DFT results

formula; case; theory; remark; result
pristine Ru(0001); band of the symmetric C-H stretch of CH3 bonded to three Ru (one mode per cell) at the reacting site after the step GaMe3 → GaMe2* + Me*, 1.0 nm² per periodic cell; rev-vdW-DF2; the product may have lower forms; mean bond distance of the stretching bonds 1.126 Å
SiO₂(101) (α-cristobalite, 4.9 single silanols/nm²); "band of the Zr-O stretch of OH bonded to Zr (mixed with the motion of the slab's own bonds; one mode per cell) at the reacting site after the step Zr-O-H* + HfCl4 → Zr-O-HfCl3* + HCl (earlier: ZrCl4 binds at O-H and loses Cl as HCl, then H2O replaces the grafted group's Cl with OH, releasing HCl (three times)), 1.6 nm² per periodic cell"; PBEsol; the product may have lower forms; mean bond distance of the stretching bonds 1.972 Å
InGaZnO₄ (amorphous, surface OH: 6.9 nm⁻²); band of the O-H stretch of OH bonded to Ga (one mode per cell) at the reacting site before the step O-H* + AlMe3 → O-AlMe2* + CH4, 1.2 nm² per periodic cell; rev-vdW-DF2; one small patch, and a learned potential made the glass; mean bond distance of the stretching bonds 0.973 Å
hydroxylated m-HfO₂(-111) (2.3 terminal OH and 2.3 μ-OH per nm²); "band of the Hf-O stretch of OH bonded to two Hf (mixed with the bend of OH bonded to two Hf; the higher in wavenumber of 2 such; one mode per cell) at the reacting site before the step O-HfCl3* + H2O → O-HfCl2(OH)* + HCl (earlier: HfCl4 binds at O-H and loses Cl as HCl), 1.3 nm² per periodic cell"; rev-vdW-DF2; -; mean bond distance of the stretching bonds 2.059 Å
bare silicon (001) surface with a 2×1 reconstruction; "band of the antisymmetric Si-C stretch of C bonded to four Si (mixed with the rock of SiH3 bonded to Si; rock of SiH2 bonded to C and Si; the lower in wavenumber of 2 such; one mode per cell) at the reacting site after the step Si2H6(g) → Si2H5* + H* (at the two atoms of one dimer (bare Si and bare C)), 2.4 nm² per periodic cell"; r²SCAN+rVV10; the product may have lower forms; "mean bond distance of the stretching bonds 1.950 Å; Cartesian force constant of the bonded pair projected onto the bond axis 7.8 eV/Å²"
pristine Ir(111); band of the symmetric C-H stretch of CH3 bonded to Ir (one mode per cell) at the reacting site after the step SiMe3* → SiMe2* + Me* (earlier: SiMe3(NMe2) dissociates at its bond to NMe2), 1.0 nm² per periodic cell; r²SCAN+rVV10; the product may have lower forms; "mean bond distance of the stretching bonds 1.093 Å; Cartesian force constant of the bonded pair projected onto the bond axis 30.1 eV/Å²"
pristine Mo(110); band of the B-F stretch of F bonded to B (one mode per cell) at the reacting site before the step F* + BF2* → BF3 (earlier: BF3 dissociates at its bond to F), 1.1 nm² per periodic cell; PBEsol; -; mean bond distance of the stretching bonds 1.332 Å
bare W(110); "band of the symmetric W-C stretch of C bonded to Mo, O and three W (mixed with the skeletal bend at C bonded to Mo, O and three W; the higher in wavenumber of 2 such; one mode per cell) at the reacting site after the step Mo(CO)6 → Mo(CO)5* + CO*, 1.1 nm² cell"; PBEsol; the product may have lower forms; mean bond distance of the stretching bonds 2.204 Å
unpassivated Ge(100) reconstructed into asymmetric dimers with p(2×2) periodicity; band of the Ge-N stretch of N bonded to two C and Ge (one mode per cell) at the reacting site after the step Hf(NMe2)4 → Hf(NMe2)3* + NMe2*, 1.3 nm² per periodic cell; rev-vdW-DF2; the product may have lower forms; mean bond distance of the stretching bonds 1.900 Å
hydroxyl-covered (0001) face of alpha-Al₂O₃ with 15.3 bridged OH groups/nm²; "band of the C-C stretch of CH bonded to two C (mixed with the bend of CH bonded to two C; the highest in wavenumber of 3 such; 2 modes per cell) at the reacting site after the step O-H* + SiPh(OMe)3 → O-SiPh(OMe)2* + MeOH, 1.4 nm² per periodic cell"; PBEsol; the product may have lower forms; mean bond distance of the stretching bonds 1.397 Å
bare Rh(111); "band of the antisymmetric Mo-F stretch of F bonded to Mo and Rh (the higher in wavenumber of 2 such; one mode per cell) at the reacting site after the step MoF6 → MoF5* + F*, 1.0 nm² cell"; PBEsol; the product may have lower forms; mean bond distance of the stretching bonds 1.960 Å
GaN(10-10) passivated with one NH₂ group on every outermost Ga and one H atom on every outermost N; band of the antisymmetric N-H stretch of weakly hydrogen-bonded NH2 bonded to Ga (4 modes per cell) at the reacting site before the step N-H* + HfCl4 → N-HfCl3* + HCl, 1.0 nm² per periodic cell; rev-vdW-DF2; -; mean bond distance of the stretching bonds 1.026 Å